Calculated properties

Compound	Symmetry	System	Theory	Remark	Net p spin on the atom (in its PAW sphere) [electrons]
monoclinic ZrO2	P21/c	Ca on Zr's site next to Ta on Zr's site, charge 0, spin 1/2, about C1 symmetry, nucleus: O with 3 Zr at 2.04 to 2.18 Å, 2.8 Å from the atom with the most spin	DFT-HSE06	this charge is never the stable one	0.037